Computed values

When RuIr (C2/m) is calculated with MS2 (remark: doubtful: it includes the strain energy of another functional's geometry), the alloy formation energy referenced to the P63/mmc phases of ruthenium and iridium is -87.16 meV per atom.